First-principles data

Task: estimate the r²SCAN result for NaLiMgC2O6 in R3 (remark: doubtful: it includes the strain energy of another functional's geometry).
Answer: E_mix (ref. Na₂MgC₂O₆ and Li₂MgC₂O₆, both R3̄) 9.356 meV/atom